{"compound": "indium(III) antimonide", "space_group": "Cmc21, No. 36", "system": "Ti-for-In substitution (Ti_In), 12.5% Ti doping, +3.6% biaxial strain in the (11-20) plane", "method": "HSE06", "remark": "doubtful: the step to a band edge, which was taken from another method's bands, may not hold here", "calculated gap between filled and empty levels [eV]": 0.000}